Computed values

According to r²SCAN, the (100) surface of RuCoNiCu in I-4m2 (5.3 Å film) (remark: doubtful: it includes the strain energy of another functional's geometry) has a surface energy of 2.62 J/m².